DFT results

[r2SCAN meta-GGA] YZrF7 (P21) (remark: without LO-TO splitting): maximum zone-center phonon frequency (no LO-TO splitting) = 636 cm⁻¹
[r2SCAN meta-GGA] nadorite (PbSbO2Cl): formation enthalpy = -1.45 eV/atom
[r2SCAN+rVV10] Cd1 Mg1 Se2 (R3m): first-neighbor distance r(Mg–Se) = 2.56 Å, first-neighbor distance r(Cd–Se) = 2.63 Å
[r2SCAN+U] Bi1 Co1 O6 Ru1 (P312): centroid of the phonon DOS = 361 cm⁻¹, Debye temp. (from avg. phonon frequency) = 692 K, max. phononic bandgap width = 63 cm⁻¹, zero-point energy = 67.1 meV atom⁻¹, specific heat capacity at constant volume cV (T = 298 K) = 0.366 J/(g K)
[r2SCAN meta-GGA] N11 Si6 Y3 (P4bm) (remark: signs depend on the cell's orientation): e15 coefficient = -0.80 C/m2, e31 coefficient = -0.48 C/m2, e33 coefficient = -1.48 C/m2
[HSE06 hybrid DFT] lanthanum(III) formate (La(HCO2)3) (R3m): high-frequency relative permittivity = 2.79, index of refraction (n) = 1.67, birefringence magnitude = 0.018, below-gap reflectance = 0.063, clamped-ion polarisability = 12.4 Å³ per formula unit
[r2SCAN+rVV10 and r2SCAN] Cd5 S1 Te4 (R3m): peak center of the strongest Raman line = 166 cm⁻¹, strongest Raman peak area as % of total spectral area = 29, Raman efficiency (strongest line) = 830 ×10⁻⁹ per cm per sr, Raman efficiency summed over all modes = 2800 ×10⁻⁹ per cm per sr, average high-frequency dielectric constant ε∞ = 7.29
[r2SCAN meta-GGA] CsCl-type CaHg (Pm-3m): unscreened plasma energy ħω_pl = 6.7 eV, rms Fermi velocity = 0.92 ×10⁶ m/s, density of states at the Fermi level for both spins = 0.53 per eV per atom, electron-phonon coupling parameter λep = 0.38, transport EPC parameter = 0.42, λtr-weighted median phonon energy = 6.0 meV